At the r2SCAN+rVV10 level, a lone P ad-atom on Zn(0001) shows a shortest interatomic distance to Zn at the top of the lowest hopping barrier of 2.29 Å, a vertical distance above the clean surface's outermost atom at the saddle of the minimum-barrier hop of 1.81 Å, a Bader charge at the saddle point of the lowest-barrier hop of -0.67 e and an adatom local spin magnetic moment, magnitude, by Hirshfeld analysis at the saddle of the minimum-barrier hop of 0.00 μ_B.